DFT results

crystal; case; method; remark; (0/2−) defect level below the bottom of the conduction band [eV]; (0/−) defect level below the bottom of the conduction band [eV]; (−/2−) defect level below the bottom of the conduction band [eV]
an interstitial O2 molecule in amorphous InGaZnO4 (cooled at 3 K/ps); at a site beside a void where it rests at charge 0 as a triplet O2 molecule, with O bonded to no metal, and O bonded to no metal; HISS; "a learned potential made the glass; not checked against measurements, and a related check on crystals missed; one site in one model; includes a lasting rearrangement of the glass"; 0.68; 0.82; 0.53